Calculated properties

monoclinic GaAlS3 (#12), (0 0 1) surface, 20.3 Å thick | r2SCAN meta-GGA | surface energy σ 0.73 J/m^2
monoclinic Al4P3As (#8), (0 1 0) surface, 9.8 Å thick | PET-MAD-S 1.6 (machine-learned potential) | surface energy σ 0.95 J/m^2
Mn2CoNi (P4/mmm), (110) surface, 4.0 Å film | DFT (PBE) (remark: doubtful: it includes the strain energy of another functional's geometry) | surface energy σ 2.39 J/m^2
sudburyite (PdSb) (P63/mmc), (10-10) surface, 10.5 Å film | revPBE (remark: doubtful: it includes the strain energy of another functional's geometry) | surface energy σ 0.65 J/m^2
CdZnSe2 (Pmc21), (010) surface, 14.4 Å film | PET-OMat-S+D3(BJ) (machine-learned potential) | surface energy σ 0.46 J/m^2
orthorhombic nickel germanide, (0 0 1) surface, 5.8 Å thick | MACE-MPA-0 (machine-learned potential) | surface energy σ 1.21 J/m^2
anatase-type zirconium dioxide, (0 0 1) surface, 10.8 Å thick | MACE-MPA-0 (machine-learned potential) | surface energy σ 1.08 J/m^2 [measured: ZrO2 (phase not stated): mean surface energy = 0.6 J/m²]
hexagonal barium disilicide (#191), (11-20) surface, 12.3 Å thick | PBE+D3(BJ) (remark: doubtful: it includes the strain energy of another functional's geometry) | surface energy σ 0.54 J/m^2
rutile-type zinc difluoride, (1 1 0) surface, 13.3 Å thick | MACE-MPA-0 (machine-learned potential) | surface energy σ 0.39 J/m^2
δ-tungsten mononitride (#187), (11-20) surface, 7.2 Å thick | DFT (PBE) | surface energy σ 1.78 J/m^2
CdZn2O3 (Imm2), (010) surface, 5.0 Å film | SevenNet-l3i5+D3(BJ) (machine-learned potential) | surface energy σ 1.14 J/m^2
YRu2Si2 (I4/mmm), (100) surface, 8.3 Å film | DFT (PBEsol) | surface energy σ 2.48 J/m^2
orthorhombic TiVO4 (#65), (1 0 0) surface, 9.7 Å thick | DFT (PBEsol) | surface energy σ 0.73 J/m^2
trigonal CdHgS2 (#156), (11-20) surface, 6.2 Å thick | DFT (PBEsol) | surface energy σ 0.33 J/m^2
white tin (tin), (1 0 0) surface, 14.8 Å thick | DFT (PBE) | surface energy σ 0.40 J/m^2 [measured: Sn (I41/amd): mean surface energy = 0.685 J/m² (at the melting point)]
rhombohedral MgAl (#166), (10-10) surface, 3.5 Å thick | MEAM (force field) | surface energy σ 0.60 J/m^2